Formula; System; Theory; Remark; Soft-mode frequency along the a axis [cm⁻¹]; Frequency of the b-polarised soft phonon [cm⁻¹]; ω_soft (E ∥ c) [cm⁻¹]; Ratio of the soft-mode dielectric strength to the ionic permittivity along a; Relative weight of the soft mode in the phonon part of the permittivity (E ∥ b); Proportion of the ionic dielectric response along c arising from the soft phonon
SrZrO₃ (perovskite, 8 f.u. cell, 6 Ca in place of Sr); one stress-free SQS supercell, P21/m symmetry, apc ≤ bpc ≤ cpc; PBEsol; the same calculation in r2SCAN+rVV10 missed its lab check; 93; 104; 187; 0.55; 0.15; 0.17
SrTiO₃ (perovskite, 4 f.u. cell, 3 Ba in place of Sr); lowest arrangement found, (001) film clamped to the lattice of LaNiO3, space group P4mm, pseudocubic axes a ≤ b; PBEsol; "the same calculation in r2SCAN+rVV10 missed its lab check; for one orientation of the dopants; the cell is polar, so this may be a frozen ferroelectric's response; r2SCAN+rVV10 missed a lab check of how strain shifts anatase's soft mode; omits the quantum motion that keeps real SrTiO3 non-polar"; 179; 179; 160; 0.10; 0.10; 0.58
TiO₂ with a rutile-type crystal structure; (111) film coherently strained to RhO₂, space group C2/m, ideal rutile axes with a ≤ b; r2SCAN+rVV10; "this method missed its lab check; its symmetry isn't settled; r2SCAN+rVV10 missed a lab check of how strain shifts anatase's soft mode; undoped rutile TiO2 comes out much too soft"; 84; 84; 64; 0.38; 0.38; 0.67
Hf-substituted rutile TiO₂ (1 Hf_Ti per 8-f.u. cell); (110) thin film, -2% in-plane biaxial strain, C2/m structure, parent rutile axes a ≤ b; r2SCAN+rVV10; "this method missed its lab check; for one orientation of the dopants; r2SCAN+rVV10 missed a lab check of how strain shifts anatase's soft mode; undoped rutile TiO2 comes out much too soft"; 38; 38; 206; 0.14; 0.14; 0.58
anatase TiO₂ co-doped with 2 V on Ti and 2 N on O sites per 8 formula units; lowest-energy configuration found, zero stress, space group P21, axes of the ideal anatase cell with a ≤ b; r2SCAN+rVV10; "this method missed its lab check; the cell is polar, so this may be a frozen ferroelectric's response"; 246; 246; 287; 0.11; 0.11; 0.44
perovskite BaZrO3 with 6 Ca for Ba in 8 formula units; one quasi-random cell, stress-free, space group P42mc, pseudocubic axes a ≤ b ≤ c; r2SCAN+rVV10; "this method missed its lab check; the perovskite cell's tilts and polarity may come from its cation order; the cell is polar, so this may be a frozen ferroelectric's response"; 126; 59; 59; 0.14; 0.32; 0.32
a (110) superlattice of rutile TiO2 and SiO2; 2 and 1 cation planes in turn, stress-free, space group Cmmm, the ideal rutile cell's axes a ≤ b; PBEsol; "the same calculation in r2SCAN+rVV10 missed its lab check; functionals give different space groups; undoped rutile TiO2 comes out much too soft"; 49; 49; 27; 0.54; 0.54; 0.96
Al-doped rutile TiO₂ with 1 Al replacing Ti and 1 interstitial H per 8 formula units; most stable structure found, P1 symmetry, (110) film epitaxially constrained to IrO₂, axes referred to ideal rutile with a ≤ b; LDA; "the same calculation in r2SCAN+rVV10 missed its lab check; the cell is polar, so this may be a frozen ferroelectric's response; r2SCAN+rVV10 missed a lab check of how strain shifts anatase's soft mode; undoped rutile TiO2 comes out much too soft"; 143; 85; 113; 0.19; 0.17; 0.14
superlattice built from repeated rutile TiO₂/SnO₂ (110) bilayers; P2/m phase, 2/1 cation-layer periodicity, no external stress, ideal rutile frame with a ≤ b; LDA; "the same calculation in r2SCAN+rVV10 missed its lab check; the rutile cell can't hold a distortion that may lower it; undoped rutile TiO2 comes out much too soft"; 202; 202; 43; 0.35; 0.42; 0.83
Sc/Ta-substituted CaTiO₃ in the perovskite structure (1 Ti-site Sc and 1 Ti-site Ta per 8 f.u.); minimum-energy configuration among those sampled, fully optimized, P1 symmetry, a ≤ b ≤ c in pseudocubic notation; LDA; "the same calculation in r2SCAN+rVV10 missed its lab check; the cell is polar, so this may be a frozen ferroelectric's response"; 72; 65; 72; 0.15; 0.29; 0.15
perovskite SrHfO3 with 2 Ga for Hf and 1 O vacancy in 8 formula units; lowest arrangement found, stress-free, space group Amm2, pseudocubic axes a ≤ b ≤ c; r2SCAN+rVV10; this method missed its lab check; 78; 78; 128; 0.11; 0.11; 0.26
perovskite SrTiO₃ with 2 La substituting for Sr and 1 Sr vacancy per 8 formula units; most stable configuration found, fully relaxed, P4̄m2 symmetry, pseudocubic a ≤ b ≤ c; LDA; "the same calculation in r2SCAN+rVV10 missed its lab check; omits the quantum motion that keeps real SrTiO3 non-polar"; 42; 42; 50; 0.10; 0.10; 0.21